## HF-mediated Si–N bond cleavage in the Si(OH)$_3$-NHSi(NH$_2$)$_3$ cluster model of SiN_x in water, 3 additional explicit water molecules, 1 M etchant, associative mechanism
ωB97M-V/C-PCM//B3LYP-D4 results
remark: this method missed its lab check; the change with temperature is unreliable; ωB97M-V's Si-N barriers are far below those from measured etch rates
log₁₀(k$_{TST}$/s⁻¹) per bond (80 °C, [etchant] = 1 M): 6.5

## Pd2Si in P-62m, Cr migration by the vacancy mechanism, on Pd's site, paired with a vacancy of Pd
r²SCAN results
remark: this method missed its lab check
activation energy for diffusion with a frozen-in vacancy concentration: 1.05 eV

## bare buckled-dimer Ge(100), p(2×2) cell, following sulfur adsorption to 12.5 × 10¹⁴ cm⁻², 1.28 nm² slab cell
r2SCAN+rVV10 results
remark: a rebuilt layer, which a real surface needn't reach
mean Bader charge per added sulfur atom bonded to 2 Ge: -0.72 e
average S–Ge distance for added S with 2 bonded Ge neighbours: 2.245 angstrom

## the reaction SiH3CH3* → SiH2CH3* + H* on Ni/Si-terminated NiSi(111) precovered with 6.9 Cl per nm², 1.16 nm² cell
harmonic transition-state theory on RPBE//rev-vdW-DF2 results
remark: the saddle has no imaginary mode on a rigid slab; the surface itself rearranges; the reactant is unbound in this method, so this means little
log10 of the forward rate constant in s⁻¹ at 200 °C: 7.8
log10 of the forward rate constant in s⁻¹ at 300 °C: 8.5
log10 of the forward rate constant in s⁻¹ at 400 °C: 9.0